Task: estimate the transition-state theory on r2SCAN+rVV10 result for the reaction OH* + phenol → OPh* + H2O on SiOCH model surface of methylated a-SiO2 (2.8 Si-CH3/nm², 1.4 OH/nm²) (1.45 nm² supercell, gas pressure 10 Pa) (remark: this method missed its lab check on sticking probabilities; one patch of a glass that a learned potential made; the slab may have a lower form; with estimated vibrations).
Answer: log10 of the net rate per site in s⁻¹ at 150 °C, ignoring competing reactions -9.1, log10 of the net rate per site in s⁻¹ at 250 °C, ignoring competing reactions -7.7, log10 of the net rate per site in s⁻¹ at 350 °C, ignoring competing reactions -6.7 and log10 of the net rate per site in s⁻¹ at 450 °C, ignoring competing reactions -5.9